Calculated properties

optB88-vdW//rev-vdW-DF2 predicts that Co(iPr-dad)2 adsorbed on Co/Si-terminated CoSi(100) precovered with 20.5 Co per nm² (1.56 nm² cell, iPr-dad: 1,4-diisopropyl-1,4-diazabutadiene) (remark: the same calculation in rev-vdW-DF2 missed its lab check on clean surfaces) has an adsorption energy (negative if bound) of -4.50 eV.